First-principles data

RPBE//r²SCAN+rVV10 run on initially clean amorphous HfO2 after adsorption of 10.0 HF/nm², simulation cell with a 1.20 nm² cross-section parallel to the surface (remark: a rebuilt layer, which a real surface needn't reach; one patch of a glass that a learned potential made) finished: vacuum potential energy step change from the unmodified surface, relative to the deep-slab potential = 0.11 eV